Calculated properties

NaLaTi2O6 (space group I-42m), Nb substituting for Ti, 12.5% Nb; DFT (r2SCAN); a: 5.452 Å; unit cell dimension c: 7.855 Å; mean dopant-site bond length (CN = 6): 1.974 Å; change in cell volume per atom: 1.252 %
CdIn$_4$As$_4$Se (space group R3m, no. 160); B3LYP+D3(BJ); computed energy band gap: 0.3 eV
2H-CuScO2 (space group P63/mmc), neutral O vacancy, 32-atom cell, from the pure elements; DFT (PBE); E$_f$: 5.3 eV
CuO (space group P42/mmc), N substituting for O, 1 in 16; DFT (r2SCAN); ΔE$_{sub}$: 2.7 eV
alpha-cristobalite GeO2 (space group P41212), (001) surface, 9.0 Å film; PET-MAD-S 1.6 (machine-learned potential); surface energy σ: 1.7 J/m2
SnSi2 (space group P-3m1), As substituting for Si (next to 1 Si and 3 Sn), 1 in 16; DFT (PBE) (remark: doubtful); ΔE$_{sub}$: 0.0 eV
W$_2$S$_3$Se (space group Pm, no. 6), two-dimensional crystal, 2-layer stack; PBE+D3(BJ); computed min. direct gap: 1.622 eV
La, thin (0001)-oriented layer, approximately 9 Å thick, with Y on the outermost La sites; PBE+SOC; electron work function: 3.3 eV
SrCa$_3$Mg$_8$ (space group P3m1, no. 156), substitutional Y on the Ca site (Y$_{\mathrm{Ca}}$) (next to 1 Ca, 12 Mg and 3 Sr), 1 out of 9; LAK; density of states within about 0.4 eV of the Fermi energy: 0.619 states/eV per atom
orthorhombic Bi2Se3 (space group Pnma), sheet, 2 layers; rVV10; IP: 5.5 eV
Sc$_3$CoC$_4$(010) surface (space group Immm, no. 71), 4.3 Å thick layer; DFT (PBEsol); electron work function: 4.2 eV
ScCl3 (space group R-3), sheet, 2 layers; DFT (LDA); conduction band minimum below the vacuum level: 4.5 eV
AlGaAs2 (space group Cm); MACE-MPA-0 (machine-learned potential); ΔE$_f$: -0.4 eV per atom
K$_2$CdSiSe$_4$ (space group I$\bar{4}$, no. 82); DFT (PBE); a: 7.540 Å; unit cell dimension c: 8.773 Å; D$_{calc}$: 3.559 g cm⁻³; average nearest-neighbor distance ⟨d$_{NN}$⟩: 2.624 Å; shortest interatomic distance d$_{min}$: 2.304 Å
WC-type VN(11$\bar{2}$0) surface (space group P$\bar{6}$m2, no. 187), 6.9 Å thick layer; DFT (PBE); density of states within about 0.2 eV of the Fermi energy: 0.702 states/eV per atom
HfTa$_2$Si$_6$(001) surface (space group C222, no. 21), 13.3 Å thick layer; DFT (PBEsol); density of states within about 0.2 eV of the Fermi energy: 0.501 states/eV per atom
BaSrH$_3$NSe$_6$ (space group P$\bar{6}$2c, no. 190); DFT (r2SCAN) (remark: doubtful: the gap is so narrow that the bands may be inverted); conduction-band effective mass: 0.46 mₑ
zinc blende TiC(110) surface (space group F$\bar{4}$3m, no. 216), 11.7 Å thick layer; r2SCAN+rVV10; computed energy band gap: 0.3 eV
TiWO$_5$(100) surface (space group Pmn2$_1$, no. 31), 9.4 Å thick layer; DFT (r2SCAN); IP: 6.8 eV
Cd$_2$Hg$_4$S$_3$Te$_3$ (space group P3m1, no. 156); DFT (PBEsol); computed E$_{LUMO}$ − E$_{HOMO}$: 0.000 eV
cubic CaTiO$_3$, neutral missing Ca atom (V$_{\mathrm{Ca}}$), pure-element reservoirs, 40-atom supercell; DFT (PBEsol); E$_f$: 8.1 eV
Ru5GeSi4 (space group R-3m), Al substituting for Si (8-fold site), 25% Al; DFT (r2SCAN); density of states within about 0.4 eV of the Fermi energy: 0.181 states/eV per atom
In$_2$Ga$_2$P$_3$As (space group Pmm2, no. 25), neutral As antisite on the P site (As$_{\mathrm{P}}$) (site 2 of 2), pure-element reservoirs, 32-atom supercell; MACE-MPA-0 (machine-learned potential); E$_f$: 0.1 eV
PdCu$_3$As$_2$ (space group P$\bar{4}$m2, no. 115); DFT (LDA); ΔE$_f$: -0.1 eV per atom
GaAlPAs (space group Pmm2, no. 25), neutral missing P atom (V$_{\mathrm{P}}$) (site 2 of 3), pure-element reservoirs, 24-atom supercell; DFT (PBEsol) (remark: doubtful: the cells may differ in a second way, such as a distortion that only some of them made, so their differences needn't come from the stated change); E$_f$: 3.3 eV
FeCoPd$_2$ (space group Pmmm, no. 47); PET-OMat-S (machine-learned potential); ΔE$_f$: 0.0 eV per atom
delta-TiN(001) surface, 10.6 Å thick layer; PW91; density of states within about 0.2 eV of the Fermi energy: 0.441 states/eV per atom
CoWP(001) surface (space group Pnma, no. 62), 10.1 Å thick layer; r2SCAN+SOC (remark: doubtful: it includes the strain energy of another functional's geometry); surface energy σ: 2.6 J/m2
Li (space group Fm-3m), (001) surface, 6.5 Å film; DFT (PBEsol); surface energy σ: 0.5 J/m2
ZrPtSi (space group F$\bar{4}$3m, no. 216); DFT (PBE); a: 6.130 Å
W$_2$MoGe$_2$Si$_4$ (space group Fmm2, no. 42), substitutional Ti on the W site (Ti$_{\mathrm{W}}$) (next to 2 Ge and 8 Si), 1 out of 6; optB88-vdW; density of states within about 0.4 eV of the Fermi energy: 0.245 states/eV per atom
SrAl$_2$Si$_2$, thin (11$\bar{2}$0)-oriented layer, film thickness ~8 Å, plane indexed on the ordered lattice, Y replacing the outermost Sr atoms; HSE03; computed energy band gap: 0.0 eV